With r²SCAN on HSE06 geometries, we obtain for Lu$_{\mathrm{Hf}}$-Nb$_{\mathrm{Hf}}$ in m-hafnia (charge +1, spin 1/2, about C1 symmetry, nucleus: O with 1 Nb at 1.89 Å, 1 Hf at 2.21 Å and 1 Lu at 2.21 Å, 2.85 Å from the atom with the most spin) a ¹⁷O NQCC of -0.75 MHz and an integrated spin magnetization in the atom's Voronoi volume of 0.032 electrons.